Formula & System & Method & Remark & ²⁹Si Fermi contact term [MHz] & A$_{dip}$(²⁹Si) (A∥ = A$_{iso}$ + 2A_dip) [MHz] \\
\hline
silicon-I & Na$_{\mathrm{i}}$-Zn$_{\mathrm{Si}}$ pair, charge 0, spin 1/2, about Cs symmetry, nucleus: Si with 3 Si at 2.33 to 2.40 Å, 1 Zn at 2.45 Å and 1 Na at 2.73 Å, 4.02 Å from the atom with the most spin, mean of 2 alike & DD-PBE0 on HSE06 geometries & probably depends on the cell's size; rough, as it's sensitive to the k-mesh; the isotropic part lacks core polarization & -4.44 & -3.74 \\